dissociation of adsorbed CH3CH2OH into adsorbed CH2CH2OH and H on F-precovered Ru(0001) (11.8 F atoms per nm²), in-plane cell area 1.02 nm² / harmonic transition-state theory on rev-vdW-DF2 (remark: this method missed its lab check on clean surfaces' barriers; the barrier may be too high, as the path starts above the reactants' lowest state; any barrier to entering the layer is left out) / log10 γ (reaction probability per gas-phase collision with the surface, no blocking by the layer, 300 °C): -6.3